Simulation summary

Q: What does SevenNet-0 (machine-learned potential) give for Ba3Nb2O9Sn (space group P-3m1) (-2% equibiaxial strain in (10-10))?
A: The E_strain is 8.916 meV per atom and the mean biaxial stress (tension positive) is -5.003 GPa.

Task: estimate the DFT-PBEsol result for rhombohedral Cr2Se3.
Answer: total magnetic moment per atom 1.20 μ_B/atom

Q: What does DFT-PBEsol give for Co3Ti2Zn (space group R-3m)?
A: The lowest zone-center optical phonon frequency (negative if imaginary) is -77.43 cm-1.

Task: estimate the DFT-HSE06 result for NaAlSiTe4 (space group I-4).
Answer: enthalpy of formation -0.50 eV/atom